Relaxed structures from a DFT study of the etch step *Y + *OH + HCl(g) + H2O(g) → *Y-Cl + H2O(g) + H2O(g) (HCl turning OH into H2O, with H2O as the proton's relay) on hydroxylated bixbyite Y2O3(111), with 3.1 bridging OH per nm²

They can include metastable forms and reference structures, such as a clean host or a free molecule. Learned potentials proposed many of the starting structures, and made any amorphous part.

A slab (ClH15O79Y48), relaxed in r2SCAN+rVV10 with the first 49 atoms held:
143
Lattice="14.9658 0 0 -7.4829 12.9608 0 0 0 27.5" pbc="T T F"
H -1.825 3.313 6.002
H 5.525 9.718 6.001
H -3.696 12.884 6
H 0.259 6.599 6.153
H -1.896 9.438 6.152
H 1.63 9.884 6.155
O -1.912 3.443 6.949
O 5.454 9.577 6.948
O -3.539 12.894 6.947
O 0.044 6.606 7.089
O -1.782 9.615 7.089
O 1.737 9.692 7.09
O 3.625 6.319 7.573
O -3.821 6.657 7.573
O 0.195 12.936 7.573
O 10.947 0.073 7.771
O 9.253 3.141 7.771
O 2.074 3.438 7.77
O 5.58 3.372 7.772
O 7.615 6.438 7.772
O 9.425 9.44 7.77
Y -1.958 5.545 8.085
Y 3.656 8.487 8.086
Y -1.699 11.879 8.085
Y 3.739 2.058 8.239
Y 7.326 2.067 8.162
Y 11.31 2.204 8.24
Y 9.509 5.306 8.162
Y 5.612 5.577 8.162
Y 7.398 8.688 8.24
Y 1.765 5.472 8.426
Y -0.001 8.637 8.361
Y -3.624 8.691 8.426
Y 1.857 11.748 8.427
Y 0.221 2.395 8.503
Y -5.519 11.567 8.505
Y 5.295 11.95 8.504
O 1.839 0.818 8.775
O 13.335 1.179 8.775
O 7.274 10.954 8.776
O 5.481 0.798 9.087
O 11.531 4.343 9.086
O -0.263 4.528 9.118
O 5.435 7.81 9.087
O 3.69 10.464 9.118
O -3.429 10.92 9.118
O -1.657 7.545 9.301
O 1.773 7.75 9.302
O -0.12 10.617 9.302
O 7.582 2.322 10.305
O 5.69 5.229 10.311
O 9.17 5.395 10.306
O 11.021 1.929 10.481
O 3.64 2.442 10.479
O 7.768 8.586 10.482
O 2.047 5.133 10.644
O -4.038 8.612 10.643
O 2.002 12.167 10.649
O 0.236 2.15 10.74
O -5.729 11.681 10.745
O 5.492 12.082 10.741
Y 2.103 0.948 11.118
Y 13.099 1.359 11.082
Y 7.248 10.666 11.125
Y 5.608 1.362 11.163
Y 10.996 4.197 11.191
Y 5.828 7.42 11.193
Y -0.005 4.338 11.347
Y 7.487 4.327 11.347
Y -3.72 10.766 11.331
Y 3.716 10.797 11.346
Y 9.132 1.227 11.506
Y 3.964 4.431 11.517
Y 1.872 7.264 11.503
Y 9.342 7.3 11.483
Y -2.102 7.68 11.546
Y 0.237 10.961 11.525
O -0.234 6.492 11.914
O 1.955 9.499 11.878
O -1.717 9.914 11.934
O 4.038 0.009 12.001
O 12.934 3.477 12.006
O 5.464 9.465 12.029
O 7.171 0.116 12.137
O 11.295 6.191 12.18
O 3.955 6.656 12.185
O 5.797 3.236 12.402
O 9.275 3.38 12.399
O 7.382 6.329 12.388
O 13.18 0.856 13.291
O 1.712 1.115 13.382
O 7.617 10.985 13.352
O 0.261 4.171 13.566
O 9.449 7.851 13.574
O -4.02 10.629 13.558
O 3.679 11.129 13.614
O 9.513 0.788 13.661
O 3.466 4.207 13.658
O 1.682 7.402 13.73
O -1.889 7.81 13.809
O 0.279 10.811 13.794
Y 2.095 9.515 14.126
Y -1.757 3.22 14.245
Y -0.206 6.316 14.225
Y 5.592 9.856 14.24
Y -1.846 9.993 14.203
Y -3.901 12.79 14.16
Y 0.021 0.021 14.28
Y 7.445 0.05 14.339
Y 3.633 6.422 14.419
Y -3.75 6.606 14.432
Y 11.45 0.219 14.453
Y 5.491 3.416 14.532
Y 7.651 6.601 14.538
Y 9.361 3.081 14.553
Y 9.169 9.717 14.599
Y 1.849 3.146 14.689
O 7.341 2.257 14.935
O -2.077 5.237 14.888
O 9.378 5.273 14.917
O 5.722 5.524 14.925
O 3.991 8.543 14.853
O -1.976 12.154 14.851
O 11.349 2.33 15.067
O 7.26 8.687 15.101
O 3.945 1.888 15.242
O -0.238 1.977 15.47
O 5.712 11.923 15.533
O 1.786 5.379 15.623
O -5.713 11.988 15.557
O -4.022 8.63 15.741
H 3.523 1.924 16.131
Cl 0.105 8.963 16.232
H 0.231 2.095 16.321
O 1.123 11.969 16.318
H 0.724 11.068 16.366
H 5.861 11.821 16.477
H -5.602 12.279 16.467
H 1.716 5.409 16.581
H -3.76 8.664 16.664
O 1.957 2.491 16.848
H 1.071 12.313 17.216
H 2.027 2.918 17.701

A slab (ClH15O79Y48), relaxed in r2SCAN+rVV10 with the first 49 atoms held:
143
Lattice="14.9658 0 0 -7.4829 12.9608 0 0 0 27.5" pbc="T T F"
H -1.825 3.313 6.002
H 5.525 9.718 6.001
H -3.696 12.884 6
H 0.259 6.599 6.153
H -1.896 9.438 6.152
H 1.63 9.884 6.155
O -1.912 3.443 6.949
O 5.454 9.577 6.948
O -3.539 12.894 6.947
O 0.044 6.606 7.089
O -1.782 9.615 7.089
O 1.737 9.692 7.09
O 3.625 6.319 7.573
O -3.821 6.657 7.573
O 0.195 12.936 7.573
O 10.947 0.073 7.771
O 9.253 3.141 7.771
O 2.074 3.438 7.77
O 5.58 3.372 7.772
O 7.615 6.438 7.772
O 9.425 9.44 7.77
Y -1.958 5.545 8.085
Y 3.656 8.487 8.086
Y -1.699 11.879 8.085
Y 3.739 2.058 8.239
Y 7.326 2.067 8.162
Y 11.31 2.204 8.24
Y 9.509 5.306 8.162
Y 5.612 5.577 8.162
Y 7.398 8.688 8.24
Y 1.765 5.472 8.426
Y -0.001 8.637 8.361
Y -3.624 8.691 8.426
Y 1.857 11.748 8.427
Y 0.221 2.395 8.503
Y -5.519 11.567 8.505
Y 5.295 11.95 8.504
O 1.839 0.818 8.775
O 13.335 1.179 8.775
O 7.274 10.954 8.776
O 5.481 0.798 9.087
O 11.531 4.343 9.086
O -0.263 4.528 9.118
O 5.435 7.81 9.087
O 3.69 10.464 9.118
O -3.429 10.92 9.118
O -1.657 7.545 9.301
O 1.773 7.75 9.302
O -0.12 10.617 9.302
O 7.573 2.31 10.31
O 5.706 5.241 10.311
O 9.172 5.391 10.308
O 11.03 1.926 10.481
O 3.643 2.446 10.48
O 7.778 8.581 10.475
O 2.046 5.156 10.648
O -4.047 8.606 10.634
O 1.991 12.142 10.647
O 0.23 2.153 10.733
O -5.738 11.684 10.73
O 5.503 12.082 10.735
Y 2.102 0.944 11.107
Y 13.095 1.343 11.115
Y 7.252 10.665 11.111
Y 5.619 1.343 11.194
Y 10.995 4.187 11.191
Y 5.839 7.422 11.187
Y 0.015 4.317 11.328
Y -3.744 10.795 11.316
Y 3.735 10.795 11.325
Y 7.481 4.312 11.37
Y 9.131 1.21 11.492
Y 3.981 4.437 11.498
Y 1.878 7.29 11.534
Y 9.34 7.292 11.479
Y -2.125 7.695 11.515
Y 0.225 10.929 11.539
O -0.235 6.5 11.889
O 1.976 9.505 11.929
O -1.757 9.911 11.901
O 4.024 0.015 11.992
O 12.942 3.476 12.017
O 5.494 9.46 12.006
O 7.189 0.054 12.19
O 11.31 6.19 12.18
O 3.938 6.708 12.185
O 5.793 3.226 12.411
O 9.278 3.385 12.395
O 7.389 6.333 12.392
O 1.634 1.103 13.336
O 7.623 10.988 13.345
O 13.185 0.87 13.352
O -4.054 10.652 13.517
O 3.775 11.136 13.527
O 9.536 0.822 13.591
O 0.292 4.165 13.561
O 3.457 4.292 13.594
O 9.477 7.846 13.578
O -1.871 7.812 13.824
O 1.626 7.424 13.913
O 0.19 10.63 13.852
Y -0.276 6.284 14.093
Y -1.985 10.018 14.144
Y -1.753 3.161 14.227
Y 2.184 9.669 14.169
Y 5.633 9.863 14.213
Y -3.874 12.885 14.196
Y -0.001 0.001 14.291
Y 3.651 6.446 14.42
Y -3.756 6.581 14.418
Y 0.087 12.893 14.425
Y 9.359 3.047 14.547
Y 7.673 6.598 14.535
Y 11.323 0.144 14.575
Y 1.974 3.07 14.569
Y 5.458 3.285 14.593
Y 9.179 9.737 14.573
O 4.018 8.576 14.846
O 7.357 2.172 14.919
O -2.081 5.205 14.863
O 9.396 5.265 14.916
O 5.747 5.543 14.945
O -1.951 12.141 14.856
O 3.818 1.93 15.034
O 11.359 2.315 15.09
O 7.291 8.687 15.091
O -0.036 2.039 15.558
O 5.746 11.901 15.561
O -5.697 11.982 15.557
O -3.896 8.731 15.685
O 2.033 11.932 15.681
O 2.294 5.015 15.905
H 5.254 5.036 16.334
H -0.236 2.056 16.498
H 5.848 11.691 16.493
H -5.565 12.178 16.489
H 3.847 4.415 16.649
H -3.752 8.742 16.635
H 1.968 11.798 16.631
H 1.993 5.308 16.771
O 4.784 4.367 16.961
H 4.353 5.257 18.189
Cl 3.705 6.085 19.048

A slab (ClH11O77Y48), relaxed in r2SCAN+rVV10 with the first 49 atoms held:
137
Lattice="14.9658 0 0 -7.4829 12.9608 0 0 0 27.5" pbc="T T F"
H -1.825 3.313 6.002
H 5.525 9.718 6.001
H -3.696 12.884 6
H 0.259 6.599 6.153
H -1.896 9.438 6.152
H 1.63 9.884 6.155
O -1.912 3.443 6.949
O 5.454 9.578 6.948
O -3.539 12.894 6.947
O 0.044 6.606 7.089
O -1.782 9.615 7.089
O 1.737 9.692 7.09
O 3.625 6.319 7.573
O -3.821 6.657 7.573
O 0.195 12.936 7.573
O 10.947 0.073 7.771
O 9.253 3.142 7.771
O 2.074 3.438 7.77
O 5.58 3.372 7.772
O 7.615 6.438 7.772
O 9.425 9.44 7.77
Y -1.958 5.546 8.085
Y 3.656 8.487 8.086
Y -1.699 11.879 8.085
Y 3.739 2.058 8.239
Y 7.326 2.067 8.162
Y 11.31 2.204 8.24
Y 9.509 5.306 8.162
Y 5.612 5.577 8.162
Y 7.398 8.688 8.24
Y 1.765 5.472 8.426
Y -0.001 8.637 8.362
Y -3.624 8.691 8.426
Y 1.857 11.748 8.427
Y 0.221 2.395 8.503
Y -5.519 11.567 8.505
Y 5.295 11.95 8.504
O 1.839 0.818 8.775
O 13.334 1.179 8.775
O 7.274 10.954 8.776
O 5.481 0.798 9.087
O 11.531 4.343 9.086
O -0.264 4.528 9.118
O 5.435 7.81 9.087
O 3.69 10.464 9.118
O -3.429 10.92 9.118
O -1.657 7.545 9.301
O 1.773 7.75 9.302
O -0.12 10.617 9.302
O 7.58 2.307 10.312
O 5.71 5.241 10.307
O 9.175 5.391 10.311
O 11.023 1.923 10.484
O 3.639 2.445 10.473
O 7.781 8.581 10.479
O 2.046 5.155 10.637
O -4.036 8.606 10.643
O 0.231 2.149 10.729
O -5.736 11.684 10.732
O 5.502 12.082 10.735
O 1.989 12.15 10.65
Y 2.101 0.946 11.107
Y 13.098 1.345 11.101
Y 7.252 10.663 11.113
Y 5.611 1.347 11.183
Y 10.992 4.185 11.191
Y 5.84 7.422 11.19
Y 0.008 4.323 11.32
Y -3.74 10.791 11.323
Y 3.732 10.799 11.329
Y 7.484 4.314 11.363
Y 9.13 1.21 11.51
Y 3.974 4.443 11.48
Y 1.878 7.288 11.529
Y 9.347 7.293 11.488
Y -2.102 7.685 11.536
Y 0.228 10.935 11.544
O -0.224 6.486 11.906
O 1.971 9.512 11.906
O -1.749 9.909 11.916
O 4.022 0.024 12.003
O 12.936 3.473 12
O 5.49 9.463 12.011
O 7.175 0.067 12.188
O 11.319 6.186 12.189
O 3.945 6.697 12.179
O 5.781 3.231 12.386
O 9.276 3.378 12.404
O 7.392 6.329 12.392
O 13.197 0.867 13.337
O 1.64 1.109 13.344
O 7.626 10.982 13.347
O 0.279 4.127 13.526
O -4.053 10.656 13.525
O 3.756 11.136 13.544
O 9.522 0.793 13.631
O 3.433 4.282 13.577
O 9.482 7.835 13.587
O 1.642 7.451 13.848
O -1.833 7.805 13.851
O 0.208 10.667 13.865
Y -0.206 6.243 14.146
Y 2.177 9.619 14.147
Y -1.746 3.172 14.206
Y 5.626 9.856 14.221
Y -1.978 10.014 14.155
Y -3.886 12.904 14.208
Y -7.471 12.954 14.291
Y 3.658 6.42 14.42
Y -3.737 6.578 14.425
Y 0.017 12.935 14.41
Y 11.384 0.177 14.537
Y 5.439 3.334 14.538
Y 7.643 6.57 14.545
Y 9.353 3.05 14.557
Y 1.951 3.085 14.573
Y 9.179 9.722 14.572
O 4.025 8.552 14.842
O 7.33 2.202 14.9
O -2.06 5.201 14.872
O 9.393 5.261 14.922
O 5.709 5.497 14.917
O -1.976 12.148 14.86
O 3.805 1.966 15.088
O 11.368 2.33 15.059
O 7.284 8.671 15.088
O 5.762 11.913 15.546
O -0.048 2.034 15.556
O -5.696 11.981 15.559
O 1.892 5.208 15.697
O -3.893 8.73 15.69
Cl 2.045 11.844 16.246
H -0.278 2.043 16.489
H 5.768 11.724 16.488
H -5.574 12.171 16.494
H 1.808 5.341 16.645
H -3.736 8.744 16.638

A slab (ClH11O77Y48), relaxed in r2SCAN+rVV10 with the first 49 atoms held:
137
Lattice="14.9658 0 0 -7.4829 12.9608 0 0 0 27.5" pbc="T T F"
H -1.825 3.313 6.002
H 5.525 9.718 6.001
H -3.696 12.884 6
H 0.259 6.599 6.153
H -1.896 9.438 6.152
H 1.63 9.884 6.155
O -1.912 3.443 6.949
O 5.454 9.577 6.948
O -3.539 12.894 6.947
O 0.044 6.606 7.089
O -1.782 9.615 7.089
O 1.737 9.692 7.09
O 3.625 6.319 7.573
O -3.821 6.657 7.573
O 0.195 12.936 7.573
O 10.947 0.073 7.771
O 9.253 3.141 7.771
O 2.074 3.438 7.77
O 5.58 3.372 7.772
O 7.615 6.438 7.772
O 9.425 9.44 7.77
Y -1.958 5.545 8.085
Y 3.656 8.487 8.086
Y -1.699 11.879 8.085
Y 3.739 2.058 8.239
Y 7.326 2.067 8.162
Y 11.31 2.204 8.24
Y 9.509 5.306 8.162
Y 5.612 5.577 8.162
Y 7.398 8.688 8.24
Y 1.765 5.472 8.426
Y -0.001 8.637 8.361
Y -3.624 8.691 8.426
Y 1.857 11.748 8.427
Y 0.221 2.395 8.503
Y -5.519 11.567 8.505
Y 5.295 11.95 8.504
O 1.839 0.818 8.775
O 13.335 1.179 8.775
O 7.274 10.954 8.776
O 5.481 0.798 9.087
O 11.531 4.343 9.086
O -0.263 4.528 9.118
O 5.435 7.81 9.087
O 3.69 10.464 9.118
O -3.429 10.92 9.118
O -1.657 7.545 9.301
O 1.773 7.75 9.302
O -0.12 10.617 9.302
O 7.569 2.319 10.307
O 5.706 5.246 10.311
O 9.174 5.406 10.312
O 11.026 1.925 10.473
O 3.64 2.444 10.479
O 7.785 8.58 10.484
O 2.044 5.158 10.644
O 1.992 12.15 10.639
O 0.229 2.148 10.732
O -4.039 8.604 10.65
O -5.736 11.681 10.735
O 5.503 12.081 10.73
Y 2.101 0.945 11.112
Y 13.094 1.342 11.108
Y 7.248 10.665 11.101
Y 5.615 1.343 11.191
Y 10.991 4.182 11.183
Y 5.841 7.422 11.191
Y 0.004 4.322 11.323
Y -3.739 10.79 11.329
Y 3.731 10.801 11.32
Y 7.484 4.321 11.363
Y 9.128 1.216 11.482
Y 3.972 4.444 11.489
Y 1.874 7.294 11.538
Y 9.349 7.297 11.509
Y -2.106 7.686 11.543
Y 0.229 10.939 11.529
O -0.229 6.487 11.916
O 1.974 9.519 11.907
O -1.745 9.908 11.906
O 4.022 0.018 12.01
O 12.931 3.467 12.003
O 5.486 9.462 12
O 7.189 0.063 12.18
O 11.316 6.175 12.188
O 3.944 6.705 12.189
O 5.785 3.232 12.393
O 9.274 3.386 12.386
O 7.399 6.339 12.404
O 13.182 0.862 13.345
O 1.638 1.108 13.347
O 7.612 10.99 13.337
O 0.278 4.12 13.525
O -4.044 10.641 13.544
O 3.767 11.134 13.525
O 9.537 0.827 13.578
O 3.436 4.289 13.587
O 9.514 7.845 13.631
O 0.204 10.653 13.847
O 1.635 7.466 13.853
O -1.864 7.803 13.864
Y 2.176 9.659 14.148
Y -1.94 10.032 14.146
Y -1.753 3.139 14.207
Y -0.205 6.237 14.154
Y 5.605 9.858 14.206
Y -3.87 12.9 14.221
Y -0.004 0.009 14.291
Y 3.651 6.431 14.425
Y -3.732 6.503 14.409
Y 0.089 12.914 14.419
Y 9.355 3.038 14.539
Y 5.45 3.329 14.545
Y 9.117 9.765 14.538
Y 11.316 0.143 14.573
Y 1.953 3.084 14.573
Y 7.644 6.57 14.557
O -1.941 12.166 14.842
O 7.347 2.19 14.918
O -2.054 5.171 14.86
O 9.39 5.242 14.903
O 5.709 5.5 14.924
O 4.005 8.572 14.873
O 3.811 1.968 15.088
O 11.357 2.308 15.088
O 7.26 8.674 15.06
O -5.719 11.989 15.546
O -0.049 2.033 15.56
O 5.742 11.897 15.556
O 1.869 5.219 15.691
O 2.025 11.981 15.695
Cl -3.801 8.804 16.246
H -0.274 2.045 16.494
H 5.85 11.691 16.488
H -5.558 12.089 16.488
H 1.779 5.348 16.639
H 1.953 11.842 16.643

A slab (ClH15O79Y48), relaxed in r2SCAN+rVV10 with the first 49 atoms held:
143
Lattice="14.9658 0 0 -7.4829 12.9608 0 0 0 27.5" pbc="T T F"
H -1.825 3.313 6.002
H 5.525 9.718 6.001
H -3.696 12.884 6
H 0.259 6.599 6.153
H -1.896 9.438 6.152
H 1.63 9.884 6.155
O -1.912 3.443 6.949
O 5.454 9.577 6.948
O -3.539 12.894 6.947
O 0.044 6.606 7.089
O -1.782 9.615 7.089
O 1.737 9.692 7.09
O 3.625 6.319 7.573
O -3.821 6.657 7.573
O 0.195 12.936 7.573
O 10.947 0.073 7.771
O 9.253 3.141 7.771
O 2.074 3.438 7.77
O 5.58 3.372 7.772
O 7.615 6.438 7.772
O 9.425 9.44 7.77
Y -1.958 5.545 8.085
Y 3.656 8.487 8.086
Y -1.699 11.879 8.085
Y 3.739 2.058 8.239
Y 7.326 2.067 8.162
Y 11.31 2.204 8.24
Y 9.509 5.306 8.162
Y 5.612 5.577 8.162
Y 7.398 8.688 8.24
Y 1.765 5.472 8.426
Y -0.001 8.637 8.361
Y -3.624 8.691 8.426
Y 1.857 11.748 8.427
Y 0.221 2.395 8.503
Y -5.519 11.567 8.505
Y 5.295 11.95 8.504
O 1.839 0.818 8.775
O 13.335 1.179 8.775
O 7.274 10.954 8.776
O 5.481 0.798 9.087
O 11.531 4.343 9.086
O -0.263 4.528 9.118
O 5.435 7.81 9.087
O 3.69 10.464 9.118
O -3.429 10.92 9.118
O -1.657 7.545 9.301
O 1.773 7.75 9.302
O -0.12 10.617 9.302
O 7.586 2.319 10.306
O 5.704 5.234 10.307
O 9.171 5.393 10.308
O 11.023 1.927 10.483
O 3.638 2.443 10.472
O 7.771 8.587 10.482
O 2.046 5.136 10.638
O -4.038 8.613 10.646
O 0.234 2.151 10.735
O -5.731 11.681 10.744
O 5.491 12.082 10.744
O 2.003 12.162 10.653
Y 2.103 0.945 11.113
Y 13.101 1.356 11.081
Y 7.25 10.665 11.122
Y 5.604 1.359 11.166
Y 10.993 4.196 11.19
Y 5.834 7.42 11.191
Y 0.002 4.335 11.342
Y -3.721 10.777 11.343
Y 3.716 10.792 11.347
Y 7.486 4.322 11.356
Y 9.131 1.222 11.507
Y 3.971 4.434 11.496
Y 1.877 7.26 11.505
Y 9.344 7.299 11.485
Y -2.105 7.683 11.543
Y 0.236 10.955 11.53
O -0.234 6.488 11.915
O 1.957 9.491 11.885
O -1.719 9.913 11.937
O 4.032 0.019 12.006
O 12.935 3.476 12.007
O 5.47 9.466 12.029
O 7.172 0.111 12.139
O 11.296 6.187 12.181
O 3.96 6.667 12.172
O 5.79 3.232 12.39
O 9.279 3.375 12.404
O 7.384 6.329 12.391
O 13.192 0.863 13.303
O 1.67 1.119 13.362
O 7.617 10.986 13.355
O 0.272 4.156 13.561
O 3.44 4.239 13.611
O 9.454 7.844 13.578
O -4.018 10.635 13.561
O 3.683 11.124 13.618
O 9.519 0.786 13.664
O 1.684 7.381 13.744
O -1.887 7.801 13.806
O 0.28 10.8 13.799
Y 2.096 9.503 14.13
Y -1.75 3.219 14.227
Y -0.212 6.313 14.207
Y 5.594 9.848 14.238
Y -1.865 9.992 14.207
Y -3.879 12.855 14.193
Y 0.028 0.004 14.278
Y 7.445 0.04 14.341
Y 3.651 6.406 14.412
Y -3.751 6.6 14.429
Y 11.451 0.215 14.451
Y 5.455 3.359 14.53
Y 7.64 6.585 14.543
Y 1.9 3.114 14.641
Y 9.36 3.073 14.557
Y 9.184 9.716 14.592
O 7.344 2.244 14.933
O -2.073 5.226 14.886
O 9.379 5.267 14.924
O 5.711 5.501 14.928
O 3.996 8.537 14.853
O -1.967 12.144 14.868
O 11.364 2.325 15.077
O 7.264 8.681 15.098
O 3.883 1.92 15.152
O -0.146 2.017 15.495
O 5.719 11.934 15.546
O -5.71 11.998 15.563
O 1.856 5.29 15.67
O -3.996 8.64 15.733
Cl 0.111 8.934 16.237
O 1.123 11.956 16.323
H 3.162 2.048 16.396
H 0.721 11.055 16.361
H -0.048 2.056 16.451
H 5.857 11.786 16.485
H -5.581 12.252 16.482
H 1.742 5.459 16.609
H -3.735 8.668 16.657
O 2.32 2.317 16.989
H 1.054 12.297 17.221
H 2.635 2.884 17.697

A slab (ClH15O79Y48), relaxed in r2SCAN+rVV10 with the first 49 atoms held:
143
Lattice="14.9658 0 0 -7.4829 12.9608 0 0 0 27.5" pbc="T T F"
H -1.825 3.313 6.002
H 5.525 9.718 6.001
H -3.696 12.884 6
H 0.259 6.599 6.153
H -1.896 9.438 6.152
H 1.63 9.884 6.155
O -1.912 3.443 6.949
O 5.454 9.577 6.948
O -3.539 12.894 6.947
O 0.044 6.606 7.089
O -1.782 9.615 7.089
O 1.737 9.692 7.09
O 3.625 6.319 7.573
O -3.821 6.657 7.573
O 0.195 12.936 7.573
O 10.947 0.073 7.771
O 9.253 3.141 7.771
O 2.074 3.438 7.77
O 5.58 3.372 7.772
O 7.615 6.438 7.772
O 9.425 9.44 7.77
Y -1.958 5.545 8.085
Y 3.656 8.487 8.086
Y -1.699 11.879 8.085
Y 3.739 2.058 8.239
Y 7.326 2.067 8.162
Y 11.31 2.204 8.24
Y 9.509 5.306 8.162
Y 5.612 5.577 8.162
Y 7.398 8.688 8.24
Y 1.765 5.472 8.426
Y -0.001 8.637 8.361
Y -3.624 8.691 8.426
Y 1.857 11.748 8.427
Y 0.221 2.395 8.503
Y -5.519 11.567 8.505
Y 5.295 11.95 8.504
O 1.839 0.818 8.775
O 13.335 1.179 8.775
O 7.274 10.954 8.776
O 5.481 0.798 9.087
O 11.531 4.343 9.086
O -0.263 4.528 9.118
O 5.435 7.81 9.087
O 3.69 10.464 9.118
O -3.429 10.92 9.118
O -1.657 7.545 9.301
O 1.773 7.75 9.302
O -0.12 10.617 9.302
O 7.57 2.316 10.304
O 5.702 5.232 10.305
O 9.169 5.403 10.302
O 11.025 1.925 10.471
O 3.642 2.434 10.477
O 7.778 8.587 10.478
O 2.048 5.139 10.641
O -4.033 8.615 10.646
O 1.98 12.145 10.642
O 0.228 2.147 10.741
O -5.732 11.682 10.741
O 5.49 12.076 10.737
Y 2.096 0.949 11.123
Y 13.092 1.344 11.114
Y 7.249 10.666 11.111
Y 5.613 1.345 11.18
Y 10.994 4.193 11.182
Y 5.837 7.416 11.188
Y 0.001 4.333 11.349
Y -3.724 10.786 11.327
Y 3.719 10.797 11.345
Y 7.486 4.325 11.352
Y 9.134 1.226 11.47
Y 3.971 4.428 11.494
Y 1.88 7.266 11.516
Y 9.346 7.301 11.487
Y -2.098 7.675 11.54
Y 0.216 10.943 11.506
O -0.219 6.492 11.925
O 1.931 9.521 11.931
O 4.029 0.02 12.008
O 12.929 3.472 12.004
O 5.479 9.46 12.01
O -1.733 9.916 11.969
O 7.184 0.066 12.183
O 11.295 6.182 12.173
O 3.966 6.661 12.171
O 5.795 3.224 12.389
O 9.276 3.402 12.384
O 7.391 6.333 12.391
O 13.161 0.851 13.34
O 1.659 1.112 13.38
O 7.61 10.981 13.355
O -4.07 10.652 13.534
O 9.522 0.857 13.565
O 0.272 4.137 13.56
O 3.449 4.229 13.612
O 9.47 7.85 13.59
O 3.74 11.094 13.578
O 1.725 7.387 13.745
O -1.907 7.774 13.782
O 0.245 10.719 13.897
Y -1.768 3.176 14.216
Y -0.191 6.31 14.236
Y 2.232 9.481 14.184
Y -2.089 9.924 14.249
Y 5.633 9.865 14.217
Y -3.863 12.877 14.198
Y 14.948 0.012 14.288
Y 7.532 0.114 14.422
Y 3.659 6.378 14.41
Y -3.737 6.57 14.404
Y 9.381 3.091 14.538
Y 5.46 3.36 14.529
Y 7.643 6.584 14.544
Y 11.279 0.145 14.583
Y 9.153 9.733 14.58
Y 1.896 3.118 14.654
O -1.929 12.112 14.841
O 7.359 2.261 14.926
O -2.068 5.208 14.871
O 9.388 5.279 14.925
O 5.724 5.496 14.92
O 4.059 8.513 14.851
H 0.221 10.591 14.863
O 3.902 1.911 15.142
O 11.347 2.319 15.085
O 7.28 8.68 15.11
O -0.127 2.021 15.535
O 1.804 5.319 15.623
O 5.73 11.902 15.562
O -5.701 11.987 15.565
O -3.857 8.779 15.66
O 1.884 12.19 15.732
Cl 0.066 8.815 16.154
H 3.278 2.226 16.443
H -0.261 2.085 16.483
H 5.836 11.712 16.498
H -5.582 12.145 16.505
H 1.796 5.331 16.584
H -3.62 8.757 16.592
H 1.788 11.943 16.656
O 2.552 2.725 17.012
H 2.29 2.169 17.748
